Computed values

## α-cristobalite SiO2(101) with 2.4 OSiMe3 and 2.4 OH per nm², reaction O-H* + SiMe3(NMe2) → O-SiMe3* + HNMe2 (first ligand exchange), surface supercell of 1.63 nm²
ωB97M-V//r²SCAN+rVV10 with a CCSD(T) cluster correction results
remark: not checked against measurements
adsorption energy before reaction (negative if bound): -0.59 eV
reaction energy (from the separated reactants to the separated products): -0.91 eV
reaction energy (from the separated reactants to the adsorbed products, before desorption): -1.21 eV
desorption energy of the gaseous product: 0.30 eV

## amorphous Si3N4 with 4.3×10¹⁴ cm⁻² NH2 and 4.3×10¹⁴ cm⁻² NH, reaction N-H* + MoO2(acac)2 → N-MoO2(acac)* + Hacac (MoO2(acac)2 = bis(acetylacetonato)dioxomolybdenum) at a full inhibitor layer of acetylacetone (enol) (bound by Hacac + NH2* → C5H7O2* + NH3; 3.4 per nm²), less one molecule per cell,, supercell area of 1.16 nm²
optB88-vdW//r²SCAN+rVV10 results
remark: not checked against measurements; crowded by its periodic images; its edge-sharing tetrahedra may be unusually reactive; one patch of a glass that a learned potential made; the slab has a lower form
activation barrier (from the adsorbed state): 2.07 eV